First-principles data

cubic CaCd<sub>4</sub>La [F-43m, no. 216] by PET-MAD-S 1.6 (machine-learned potential) -> frequency of the lowest Γ-point optical mode (negative values denote imaginary frequencies) 69.29 1/cm
rhombohedral CdHgSSe [R3m, no. 160] by PBEsol -> frequency of the lowest Γ-point optical mode (negative values denote imaginary frequencies) 29.32 1/cm
trigonal Sn<sub>4</sub>Ge<sub>2</sub>Se<sub>3</sub>Te<sub>3</sub> [P3m1, no. 156] by PET-OMat-S (machine-learned potential) -> frequency of the lowest Γ-point optical mode (negative values denote imaginary frequencies) 25.77 1/cm
tetragonal Ca<sub>2</sub>NiWO<sub>6</sub> [I4/m, no. 87] by MACE-MPA-0 (machine-learned potential) -> frequency of the lowest Γ-point optical mode (negative values denote imaginary frequencies) -141.2 1/cm
rhombohedral CdSiN<sub>2</sub> [R3m, no. 160], keeping the ZnSiN<sub>2</sub> lattice by PET-OMat-S (machine-learned potential) -> frequency of the lowest Γ-point optical mode (negative values denote imaginary frequencies) 44.69 1/cm
ZrS2, sheet by PBE -> frequency of the lowest Γ-point optical mode (negative values denote imaginary frequencies) 142.6 1/cm
tetragonal Na<sub>3</sub>BrI<sub>2</sub> [P4/mmm, no. 123] by PET-OMAD-S (machine-learned potential) -> frequency of the lowest Γ-point optical mode (negative values denote imaginary frequencies) -40.35 1/cm
wurtzite InP [P63mc] by AM05 -> frequency of the lowest Γ-point optical mode (negative values denote imaginary frequencies) 52.12 1/cm
trigonal RhCo [P3m1, no. 156] by PBE (remark: not the ground state) -> frequency of the lowest Γ-point optical mode (negative values denote imaginary frequencies) 93.36 1/cm
orthorhombic ordered W<sub>0.5</sub>Mo<sub>0.5</sub> [Cmmm, no. 65], (001)-plane biaxial strain: -1.2% by PBE -> frequency of the lowest Γ-point optical mode (negative values denote imaginary frequencies) 138.7 1/cm
tetragonal YAg<sub>2</sub> [I4/mmm, no. 139] by PET-OMAD-S (machine-learned potential) -> frequency of the lowest Γ-point optical mode (negative values denote imaginary frequencies) 109.8 1/cm
KCo2In9 [P6/mmm], at 1 GPa by PET-MAD-S 1.6 (machine-learned potential) -> frequency of the lowest Γ-point optical mode (negative values denote imaginary frequencies) 17.92 1/cm